First-principles data

Ru at the coincidence interface of Cu(111) with W(110), most stable site, one solute atom per 1.11 nm², matched at 10:8 surface cells, rotated by 5.3°, W strained by -0.3% and -2.3%
functional: DFT-r2SCAN
remark: an idealized interface, with no sites tried inside the W
nearest Cu neighbor distance of the Ru solute: 2.50 Å
nearest W neighbor distance of the Ru solute: 2.56 Å
net Bader charge of the Ru solute: -0.44 e
V_Vor(Ru solute): 13.0 Å3

InGaZnO4 in the amorphous phase, O atom (bonded to 2 In, 1 Ga and 1 Zn; 3.80 Å from the defect) at an O vacancy with one H 2.7 Å away (charge -1; as H on metal; the missing O was bonded to 1 In and 3 Zn; the metals nearest to the vacant site are In at 1.4 Å, Zn at 2.2 Å, Zn at 2.4 Å, Zn at 3.0 Å and In at 3.2 Å)
functional: DFT-r2SCAN
remark: such values missed their lab check; a learned potential made the glass; metals trap two of the electrons, and in HSE06 such forms are almost never as stable as charge +1; includes a lasting rearrangement of the glass
C_Q(¹⁷O): 2.33 MHz
quadrupolar asymmetry: 0.47

gaseous Te(NH2)(OtBu)⁺, doublet, cation of: amido(tert-butoxo)tellurium
functional: ωB97X-D3(BJ)
Te–N interatomic distance: 1.925 Å
Te–O interatomic distance: 1.877 Å
nitrogen–tellurium–oxygen angle: 92 degrees

clean Ru(0001), band of the Ti-Cl stretch of Cl bonded to Ti (mixed with the symmetric Ru-Ti stretch of Ti bonded to Cl and three Ru; one mode per cell) at the reacting site after the step TiCl2* → TiCl* + Cl* (earlier: TiCl4 dissociates at its bond to Cl, then the fragment gives Cl to the face), 1.0 nm² cell
functional: DFT-PBEsol
remark: the product may have lower forms
avg. bond length (stretching bonds): 2.230 Å